{"formula": "orthorhombic SrIr₂Cu₃", "sg": "Cmmm", "xc": "r2SCAN", "atomic volume [Å3/atom]": 16}
{"formula": "rhombohedral Mg₂Co₃Si", "sg": "R3̄m", "xc": "r2SCAN", "atomic volume [Å3/atom]": 13}